r²SCAN-L gives rhombohedral Ti2PtAl3 (R-3m) (remark: doubtful: a missing or small moment may come from starting with too little spin, or none) a density of states within about 0.2 eV of the Fermi level of 0.945 states/eV per atom.
r2SCAN gives VIr (Pmma) a density of states within about 0.2 eV of the Fermi level of 1.299 states/eV per atom and a mean Fermi velocity of 2.960 10⁵ m/s.
LDA predicts that tetragonal ScAu5Si (P4/mmm) has a density of states within about 0.2 eV of the Fermi level of 0.468 states/eV per atom.
HSE06 predicts that tetragonal Y2SiS (P4/mmm) has a density of states within about 0.2 eV of the Fermi level of 0.133 states/eV per atom, a shear modulus (Hill average) of 53.63 GPa, a Young's modulus (Hill average) of 131.7 GPa, an elastic constant C11 of 135.4 GPa, an elastic constant C12 of 72.95 GPa and an elastic constant C13 of 24.88 GPa.
HSE06 gives orthorhombic PbGe3Si (Imm2) (using the SnGe3Si cell parameters) a density of states within about 0.2 eV of the Fermi level of 0.017 states/eV per atom.
M06-SX predicts that TiPdNiGa (F-43m) (on the lattice of TiPdNiAl) has a density of states within about 0.2 eV of the Fermi level of 0.425 states/eV per atom and a largest spin moment on one atom of 0.002 μB.
LDA predicts that τ-manganese aluminum has a density of states within about 0.2 eV of the Fermi level of 0.619 states/eV per atom, a mean Fermi velocity of 4.440 10⁵ m/s, a spin polarisation near the Fermi level of -31.26 % and a largest spin moment on one atom of 2.286 μB. In experiments on MnAl (τ, P4/mmm), the ordered moment is 1.94 μB (for Mn).
r2SCAN predicts that trigonal CuNiIn3 (P3m1) (using the PdNiIn3 cell parameters) has a density of states within about 0.2 eV of the Fermi level of 0.249 states/eV per atom, a Drude plasma energy (mean over directions) of 5.590 eV, a Drude plasma energy (in the basal plane) of 5.986 eV, a Drude plasma energy (along c) of 4.700 eV, a resistivity times mean free path, ρλ (mean over directions) of 16.44 10⁻¹⁶ Ω m² and a resistivity times mean free path, ρλ (in the basal plane) of 14.65 10⁻¹⁶ Ω m².
HSE06 gives cubic ScZrRuCu (F-43m) (using the ScZrRuIr cell parameters) a density of states within about 0.2 eV of the Fermi level of 0.482 states/eV per atom.
PBEsol predicts that rhombohedral InGaPSb (R3m) has a density of states within about 0.2 eV of the Fermi level of 0.150 states/eV per atom and a mean Fermi velocity of 3.895 10⁵ m/s.
HSE06 gives TiAl3-type Pd3In (I4/mmm) (+2% biaxial strain in the (110) plane, other dimensions held) a density of states within about 0.2 eV of the Fermi level of 0.283 states/eV per atom, a mean Fermi velocity of 9.121 10⁵ m/s, an energy relative to the unstrained cell of 12.65 meV/atom and a mean in-plane stress, positive in tension of 5.948 GPa.
WC predicts that trigonal NbWTiC3 (P3m1) (using the NbWSiC3 cell parameters) has a density of states within about 0.2 eV of the Fermi level of 0.445 states/eV per atom.